First-principles data

According to HSE06 hybrid DFT, Bi2TbTl3Te6 [C2/m, No. 12] (remark: 4f levels left out) has a calculated band gap of 1.05 eV. According to HSE06 hybrid DFT, SnSiF6 [Fm-3m] has a calculated band gap of 6.12 eV. According to HSE06 hybrid DFT, MgCuSbSe3 [P2_1/m, No. 11] has a calculated band gap of 0.00 eV. According to r2SCAN meta-GGA, Al2Ba2CsF11 [I4/mmm, No. 139] has a calculated band gap of 8.16 eV. According to HSE06 hybrid DFT, Na6S2O8IF [Fm-3m, No. 225] has a calculated band gap of 6.83 eV. At the HSE06 hybrid DFT level, KNiRhBr6 [P312] shows a calculated band gap of 2.98 eV. At the HSE06 hybrid DFT level, IrCdSr3O6 [R-3c, No. 167] shows a calculated band gap of 1.28 eV. At the HSE06 hybrid DFT level, V2Bi4O11 [C2, No. 5] shows a calculated band gap of 2.70 eV. At the HSE06 hybrid DFT level, CeCaLi2Te4 [P2/m, No. 10] shows a calculated band gap of 1.07 eV. At the HSE06 hybrid DFT level, Sn3RhY3 [C2/m, No. 12] shows a calculated band gap of 0.00 eV. At the r2SCAN+rVV10 level, PuICl6 [C2/m] shows a calculated band gap of 0.17 eV. According to GW (G0W0 from r2SCAN), Wadsley–Roth Nb9O25P [I-4, No. 82] has a calculated band gap of 4.02 eV.